DFT results

[harmonic transition-state theory on rev-vdW-DF2] scission of surface-bound Al(CH3)Br into surface-bound AlBr and CH3 on W(110) (remark: this method missed its lab check on barriers; a bond is so stretched that an adsorbate may be little more than its pieces; the barrier may be far too high, as the path may not begin at the reactant's lowest pose; no saddle, as the path falls straight to the products): log10 of the forward rate constant in s⁻¹ (200 °C) = 7.5, log10 of the forward rate constant in s⁻¹ (300 °C) = 8.3, log10 of the forward rate constant in s⁻¹ (400 °C) = 8.8
[harmonic transition-state theory on r2SCAN+rVV10//rev-vdW-DF2] SiH2Cl* → SiH2* + Cl* on Ir(111) (remark: the same calculation in rev-vdW-DF2 missed its lab check on barriers; further bonds break past the saddle): log10 of the forward rate constant in s⁻¹ (200 °C) = 9.2, log10 of the forward rate constant in s⁻¹ (300 °C) = 9.8, log10 of the forward rate constant in s⁻¹ (400 °C) = 10.2, log10 of the backward rate constant in s⁻¹ (300 °C, per site at unit coverages) = 6.4
[harmonic transition-state theory on rev-vdW-DF2] CH3C(C)CHC(CH3)CH2O* → CH3C(C)CHC(CH3)CHO* + H* on Ru(0001) (remark: this method missed its lab check on barriers): log10 of the forward rate constant in s⁻¹ (200 °C) = 7.9, log10 of the forward rate constant in s⁻¹ (300 °C) = 8.9, log10 of the forward rate constant in s⁻¹ (400 °C) = 9.6, log10 of the backward rate constant in s⁻¹ (300 °C, per site at unit coverages) = 4.3
[harmonic transition-state theory on optB88-vdW//rev-vdW-DF2] elementary step Rh(CH2CHCH2)3* → Rh(CH2CHCH2)2* + CH2CHCH2* on Rh(111) at an O precoverage of 5.1 nm⁻², surface cell area 1.57 nm² (remark: the same calculation in rev-vdW-DF2 missed its lab check on clean surfaces' barriers; only an estimate, as no saddle converged; may be too fast, as any rise to the separated fragments isn't counted): log10 of the forward rate constant in s⁻¹ (200 °C) = 7.8, log10 of the forward rate constant in s⁻¹ (300 °C) = 8.6, log10 of the forward rate constant in s⁻¹ (400 °C) = 9.2
[harmonic transition-state theory on optB88-vdW//rev-vdW-DF2] CH2CC_ads → CHCC_ads + H_ads on aluminum-terminated Al3Ta(110) (remark: the same calculation in rev-vdW-DF2 missed its lab check on barriers): log10 of the forward rate constant in s⁻¹ (200 °C) = 1.7, log10 of the forward rate constant in s⁻¹ (300 °C) = 3.7, log10 of the forward rate constant in s⁻¹ (400 °C) = 5.1, log10 of the backward rate constant in s⁻¹ (300 °C, per site at unit coverages) = 1.9
[harmonic transition-state theory on RPBE//rev-vdW-DF2] the reaction SiHN(CH3)2* → N(CH3)2* + SiH* on Ni/Si-terminated NiSi(111): log10 of the forward rate constant in s⁻¹ (200 °C) = 13.0, log10 of the forward rate constant in s⁻¹ (300 °C) = 13.1, log10 of the forward rate constant in s⁻¹ (400 °C) = 13.1, log10 of the backward rate constant in s⁻¹ (300 °C, per site at unit coverages) = 5.4
[harmonic transition-state theory on RPBE//rev-vdW-DF2] reaction Si3H8* → SiH3SiH2* + SiH3* on Si-terminated tetragonal MoSi2(112) precovered with 16.9 Si per nm², surface cell area 1.24 nm² (remark: the surface itself rearranges; the layer rearranges into a lower form than its reference; the layer has a lower arrangement that the search missed; counts from the reactant's rearranged layer; the reactant is unbound in this method, so this means little): log10 of the forward rate constant in s⁻¹ (200 °C) = 3.5, log10 of the forward rate constant in s⁻¹ (300 °C) = 5.1, log10 of the forward rate constant in s⁻¹ (400 °C) = 6.2
[harmonic transition-state theory on r2SCAN+rVV10//rev-vdW-DF2] HCN* → CN* + H* on the Si-terminated C54-TiSi2(111) surface (remark: the same calculation in rev-vdW-DF2 missed its lab check on barriers): log10 of the forward rate constant in s⁻¹ (200 °C) = -0.7, log10 of the forward rate constant in s⁻¹ (300 °C) = 1.8, log10 of the forward rate constant in s⁻¹ (400 °C) = 3.5, log10 of the reaction probability per collision from the gas (300 °C) = -1.3
[harmonic transition-state theory on RPBE//rev-vdW-DF2] AlCl₃(ads) → AlCl₂(ads) + Cl(ads) on Al-terminated RuAl(100) (remark: no saddle was found on the path): log10 of the forward rate constant in s⁻¹ (200 °C) = 8.5, log10 of the forward rate constant in s⁻¹ (300 °C) = 9.5, log10 of the forward rate constant in s⁻¹ (400 °C) = 10.2, log10 of the backward rate constant in s⁻¹ (300 °C, per site at unit coverages) = 11.3, log10 of the reaction probability per collision from the gas (300 °C) = 0.0
[harmonic transition-state theory on optB88-vdW//rev-vdW-DF2] NH3(ads) → NH2(ads) + H(ads) on Mo(110) at an O precoverage of 10.7 nm⁻², surface cell area 1.12 nm² (remark: the same calculation in rev-vdW-DF2 missed its lab check on clean surfaces' barriers; the layer has a lower arrangement that the search missed; the barrier may be too high, as the path starts above the reactants' lowest state): log10 of the forward rate constant in s⁻¹ (200 °C) = 0.4, log10 of the forward rate constant in s⁻¹ (300 °C) = 2.5, log10 of the forward rate constant in s⁻¹ (400 °C) = 3.9
[harmonic transition-state theory on RPBE//rev-vdW-DF2] Al(N(CH3)2)2Cl* → Al(N(CH3)2)2* + Cl* on the Al-terminated γ-TiAl(110) surface: log10 of the forward rate constant in s⁻¹ (200 °C) = 9.0, log10 of the forward rate constant in s⁻¹ (300 °C) = 9.7, log10 of the forward rate constant in s⁻¹ (400 °C) = 10.2, log10 of the backward rate constant in s⁻¹ (300 °C, per site at unit coverages) = 10.4, log10 of the reaction probability per collision from the gas (300 °C) = 0.0
[harmonic transition-state theory on r2SCAN+rVV10//rev-vdW-DF2] AlCl3* + RhCl3* -> AlCl4* + RhCl2* on Al/Rh-terminated RhAl (110) (remark: the same calculation in rev-vdW-DF2 missed its lab check on barriers; close to its periodic image, so may depend on the cell's size; an earlier saddle may be higher; further bonds break past the saddle): log10 of the forward rate constant in s⁻¹ (200 °C, per site at unit coverages) = 9.8, log10 of the forward rate constant in s⁻¹ (300 °C, per site at unit coverages) = 10.2, log10 of the forward rate constant in s⁻¹ (400 °C, per site at unit coverages) = 10.4, log10 of the backward rate constant in s⁻¹ (300 °C, per site at unit coverages) = 6.6
[harmonic transition-state theory on rev-vdW-DF2] the reaction Sc(CH3CH(CH2)CH3)Cl2* + H* → ScCl2* + CH3CH(CH3)CH3* on Al/Sc-terminated Al3Sc(111) (remark: this method missed its lab check on barriers; the saddle is only one stage's, and another may be higher; DFT didn't follow the whole path): log10 of the forward rate constant in s⁻¹ (200 °C, per site at unit coverages) = 5.3, log10 of the forward rate constant in s⁻¹ (300 °C, per site at unit coverages) = 6.6, log10 of the forward rate constant in s⁻¹ (400 °C, per site at unit coverages) = 7.6, log10 of the backward rate constant in s⁻¹ (300 °C, per site at unit coverages) = 6.4
[harmonic transition-state theory on r2SCAN+rVV10//rev-vdW-DF2] the reaction SiClOC(CH3)(CHC(CH3)(O))* → SiOC(CH3)(CHC(CH3)(O))* + Cl* on Si-terminated CoSi2(111) (remark: the same calculation in rev-vdW-DF2 missed its lab check on barriers): log10 of the forward rate constant in s⁻¹ (200 °C) = 0.8, log10 of the forward rate constant in s⁻¹ (300 °C) = 2.9, log10 of the forward rate constant in s⁻¹ (400 °C) = 4.4, log10 of the backward rate constant in s⁻¹ (300 °C, per site at unit coverages) = 5.2
[harmonic transition-state theory on RPBE//rev-vdW-DF2] surface reaction chain-C6(ads) → CCCC(ads) + C2(ads) on the Si-terminated (10-12) surface of NbSi2, chain-C6: a chain of bare carbon atoms: log10 of the forward rate constant in s⁻¹ (200 °C) = 4.8, log10 of the forward rate constant in s⁻¹ (300 °C) = 6.4, log10 of the forward rate constant in s⁻¹ (400 °C) = 7.5, log10 of the backward rate constant in s⁻¹ (300 °C, per site at unit coverages) = 5.0
[harmonic transition-state theory on rev-vdW-DF2] cyclo[C(CH2CH3)CH2CH2CH2CH](ads) → cyclo[C(CH2CH3)CH2CH2CHCH](ads) + H(ads) on the mixed Ru/Si-terminated (110) surface of CsCl-structured RuSi (remark: this method missed its lab check on barriers): log10 of the forward rate constant in s⁻¹ (200 °C) = 4.9, log10 of the forward rate constant in s⁻¹ (300 °C) = 6.2, log10 of the forward rate constant in s⁻¹ (400 °C) = 7.2, log10 of the backward rate constant in s⁻¹ (300 °C, per site at unit coverages) = 7.5, log10 of the reaction probability per collision from the gas (300 °C) = -4.1
[harmonic transition-state theory on RPBE//rev-vdW-DF2] surface reaction HCO_ads → CO_ads + H_ads on IrAl(110), Al/Ir termination: log10 of the forward rate constant in s⁻¹ (200 °C) = 6.9, log10 of the forward rate constant in s⁻¹ (300 °C) = 8.0, log10 of the forward rate constant in s⁻¹ (400 °C) = 8.9, log10 of the backward rate constant in s⁻¹ (300 °C, per site at unit coverages) = -5.4
[harmonic transition-state theory on RPBE//rev-vdW-DF2] surface reaction Al(C2H5)Cl2_ads → Al(C2H5)Cl_ads + Cl_ads on NiAl(110), Al/Ni termination (remark: the saddle has no imaginary mode on a rigid slab): log10 of the forward rate constant in s⁻¹ (200 °C) = 8.3, log10 of the forward rate constant in s⁻¹ (300 °C) = 9.1, log10 of the forward rate constant in s⁻¹ (400 °C) = 9.6, log10 of the backward rate constant in s⁻¹ (300 °C, per site at unit coverages) = 12.2, log10 of the reaction probability per collision from the gas (300 °C) = -3.6
[harmonic transition-state theory on optB88-vdW//rev-vdW-DF2] WOF4* + Si* -> WOF3* + SiF* step on the Si-terminated tetragonal WSi2(112) slab (remark: the same calculation in rev-vdW-DF2 missed its lab check on barriers): log10 of the forward rate constant in s⁻¹ (200 °C, per site at unit coverages) = 8.8, log10 of the forward rate constant in s⁻¹ (300 °C, per site at unit coverages) = 9.5, log10 of the forward rate constant in s⁻¹ (400 °C, per site at unit coverages) = 9.9
[harmonic transition-state theory on r2SCAN+rVV10//rev-vdW-DF2] dissociation of adsorbed CH3C(C)CH into adsorbed CH3CC and CH on the Al-terminated Al3Ti(110) surface (remark: the same calculation in rev-vdW-DF2 missed its lab check on barriers): log10 of the forward rate constant in s⁻¹ (200 °C) = -2.4, log10 of the forward rate constant in s⁻¹ (300 °C) = 0.2, log10 of the forward rate constant in s⁻¹ (400 °C) = 2.1, log10 of the backward rate constant in s⁻¹ (300 °C, per site at unit coverages) = 5.3
[harmonic transition-state theory on optB88-vdW//rev-vdW-DF2] decomposition of adsorbed Ti(CH3)(NH2)Cl3 to adsorbed Ti(CH3)Cl3 and adsorbed NH2 on N/Ti-terminated TiN(100) (remark: the same calculation in rev-vdW-DF2 missed its lab check on barriers): log10 of the forward rate constant in s⁻¹ (200 °C) = 0.3, log10 of the forward rate constant in s⁻¹ (300 °C) = 2.4, log10 of the forward rate constant in s⁻¹ (400 °C) = 3.9, log10 of the backward rate constant in s⁻¹ (300 °C, per site at unit coverages) = 3.7
[harmonic transition-state theory on RPBE//rev-vdW-DF2] decomposition of adsorbed SiHN(C(CH3)(NCH3))(CH3) to adsorbed SiN(C(CH3)(NCH3))(CH3) and adsorbed H over Ni-terminated δ-Ni2Si(100) (indexed with b < a < c) (remark: the surface itself rearranges): log10 of the forward rate constant in s⁻¹ (200 °C) = 13.0, log10 of the forward rate constant in s⁻¹ (300 °C) = 13.1, log10 of the forward rate constant in s⁻¹ (400 °C) = 13.1, log10 of the backward rate constant in s⁻¹ (300 °C, per site at unit coverages) = 10.1
[harmonic transition-state theory on rev-vdW-DF2] reaction Mo((CH3)3CN)2(N(CH3)2)(NH2)* + H* → Mo((CH3)3CN)2(NH2)* + HN(CH3)2* on Mo/N-terminated β-Mo2N(001) (remark: this method missed its lab check on barriers; the program warned about an electronic state; the saddle is only one stage's, and another may be higher; DFT didn't follow the whole path): log10 of the forward rate constant in s⁻¹ (200 °C, per site at unit coverages) = -5.1, log10 of the forward rate constant in s⁻¹ (300 °C, per site at unit coverages) = -2.0, log10 of the forward rate constant in s⁻¹ (400 °C, per site at unit coverages) = 0.3, log10 of the backward rate constant in s⁻¹ (300 °C, per site at unit coverages) = 4.8